DFT results

1. fourth transition state in the aqueous cleavage of the Ge-O bond of Ge(OH)F2-OGe(OH)3 (a cluster model of GeO2) by F⁻, 3 further explicit waters, etchant at 1 mol/L, associative path; at this point: Ge-O breaks: ωB97M-V/SMD//B3LYP-D4 Ge-O WBO (bond to leaving group) 0.12, IAO atomic charge at the Ge centre 1.82 e, leaving-oxygen IAO charge -0.85 e
2. second transition state for Ge–O bond breaking in GeO2 wet etching by aqueous HF with H3O⁺ (cluster model Ge(OH)2F-OGe(OH)3), 3 further explicit waters, etchant at 1 mol/L, its parts already together, associative path; at this point: H transfer: ωB97M-V/SMD//B3LYP-D4 Ge-O WBO (bond to leaving group) 0.47, IAO atomic charge at the Ge centre 1.84 e, leaving-oxygen IAO charge -0.84 e
3. first intermediate in the aqueous cleavage of the Ge-O bond of Ge(OH)3-OGe(OH)3 (a cluster model of GeO2) by HF2⁻ with NH4⁺, 3 further explicit waters, etchant at 1 mol/L, its parts already together, associative path; at this point: adduct: ωB97M-V/SMD//B3LYP-D4 Ge-O WBO (bond to leaving group) 0.48, IAO atomic charge at the Ge centre 1.77 e, leaving-oxygen IAO charge -0.89 e, Ge–F Wiberg index for the newly created bond 0.49
4. the first transition state in the aqueous cleavage of the Ge-O bond of Ge(OH)3-OSiH3 (a cluster model of SiGe's oxide) by HF with H3O⁺, 3 further explicit waters, etchant at 1 mol/L, its parts already together, associative path; at this point: Ge-F forms and H transfer: ωB97M-V/SMD//B3LYP-D4 Ge-O WBO (bond to leaving group) 0.68, IAO atomic charge at the Ge centre 1.77 e, leaving-oxygen IAO charge -0.97 e, Wiberg bond order (WBO) of the forming germanium–fluorine bond 0.15